At the PBEsol level, N diffusion along the Σ9 (221)[1-10] symmetric tilt grain boundary in fcc Rh (remark: the same calculation in r2SCAN missed its lab check) shows an energy change on segregation from the lowest-energy site in bulk Rh (negative if energetically favourable) of -1.09 eV.